We ran r2SCAN+rVV10 on the reaction Ga-O + HF → Ga-F + H-O of one molecule with one Ga-O bond in glassy Ga2O3 (at one 1.84 Å bond picked for a low transition state, with the attacked Ga bonded to 4 O, and the leaving O to 3 Ga at angles of 94° and 118° to the bond, before the molecule comes) (remark: a learned potential made the glass) and found that its Bader charge on the attacked Ga atom is 1.92 e and its q_Bader(leaving O) is -1.25 e.